Calculated properties

When PbCoS2 in P4/nmm (spins alternating (100) planes) is calculated with r2SCAN (remark: doubtful: it includes the strain energy of another functional's geometry), the energy relative to the ferromagnetically initialized state is -28.29 meV per Co atom.
When hexagonal potassium cobalt bromide (KCoBr3) in P63/mmc (spin polarisation off) is calculated with PBEsol+SOC (remark: doubtful: it includes the strain energy of another functional's geometry), the energy relative to the ferromagnetically initialized state is 334.0 meV per Co atom.
When orthorhombic ScZr5Co6 intermetallic in Immm (spin polarisation off) is calculated with r2SCAN (remark: doubtful: it includes the strain energy of another functional's geometry), the energy relative to the ferromagnetically initialized state is 333.5 meV per Co atom.
We ran LDA on cubic Ba2CoPO6 in Fm-3m (ferromagnetic (111) planes stacked antiferromagnetically) (remark: doubtful: it includes the strain energy of another functional's geometry) and found that its energy relative to the ferromagnetically initialized state is -9.59 meV per Co atom.
We ran r2SCAN on Co3Ga2Ge in Cmmm (spins alternating (001) planes) (remark: doubtful: it includes the strain energy of another functional's geometry) and found that its energy relative to the ferromagnetically initialized state is 31.42 meV per Co atom.
When hexagonal Co6BSiGe in P-6 (spin polarisation off) is calculated with mBEEF (remark: doubtful: it includes the strain energy of another functional's geometry), the energy relative to the ferromagnetically initialized state is 176.1 meV per Co atom.
We ran RPA@PBEsol on tetragonal Co4Au intermetallic in I4/m (spin polarisation off) (remark: doubtful: it includes the strain energy of another functional's geometry) and found that its energy relative to the ferromagnetically initialized state is 381.5 meV per Co atom.
We ran vdW-DF2 on tetragonal cobalt zirconium nitride (CoZr4N5) in I4/m (spin polarisation off) (remark: doubtful: it includes the strain energy of another functional's geometry) and found that its energy relative to the ferromagnetically initialized state is 874.2 meV per Co atom.